Simulation summary

r2SCAN+rVV10 predicts that Cs2CuI2Br4 (I4/mmm, no. 139) has a volume per atom of 35.4 Å3/atom.